Simulation summary

| Compound | Case | Method | Bond length from W to the ligand's alcohol O [Å] | Shortest bond length from W to the ligand's carboxyl O [Å] | Longest bond length from W to the ligand's carboxyl O [Å] | Shortest bond length from W to oxo [Å] | Longest bond length from W to oxo [Å] | Bond length from W to hydroxide [Å] |
|---|---|---|---|---|---|---|---|---|
| monoanion [WO<sub>2</sub>(C<sub>4</sub>H<sub>4</sub>O<sub>5</sub>)(OH)]⁻ in water solution | distorted octahedral, singlet, ligand bound by 1 alcohol O and 2 carboxyl O, protonated at carboxyl O; ligand, in any protonation state: L-malate | B3LYP-D4/C-PCM with no outer waters | 1.953 | 2.183 | 2.525 | 1.740 | 1.749 | 1.932 |